{"formula": "saddle point for the gas-phase HfFI3 + HF → HfF2I2 + HI protonolysis reaction", "case": "singlet pathway", "xc": "ωB97X-D3(BJ)", "length of the developing hydrogen–iodine bond [Å]": 1.79, "Mayer bond order of the forming H-I bond": 0.63}
{"formula": "CuI + SiHCl3 → Cu(SiCl3) + HI silylation transition state in the gas phase", "case": "singlet pathway", "xc": "ωB97X-D3(BJ)", "length of the developing hydrogen–iodine bond [Å]": 2.23, "Mayer bond order of the forming H-I bond": 0.24}
{"formula": "saddle point for the gas-phase Ta(CH3O)I4 + CH3OH → Ta(CH3O)2I3 + HI protonolysis reaction", "case": "singlet pathway", "xc": "ωB97X-D3(BJ)", "length of the developing hydrogen–iodine bond [Å]": 1.72, "Mayer bond order of the forming H-I bond": 0.74}